Boltzmann equation in r2SCAN+U run on VP2O7 (C2/c) finished: proportion of κ_lat due to intermode phonon tunnelling at 600 K (Boltzmann transport, r²SCAN+U) = 14.25 %, average phonon linewidth-to-frequency ratio at 600 K from the Boltzmann transport equation with r2SCAN+U = 2.74 %
Boltzmann equation in r2SCAN+U run on LaFe₃(BO₃)₄ (R32, rhombohedral) finished: proportion of κ_lat due to intermode phonon tunnelling at 600 K (Boltzmann transport, r²SCAN+U) = 35.99 %, average phonon linewidth-to-frequency ratio at 600 K from the Boltzmann transport equation with r2SCAN+U = 4.43 %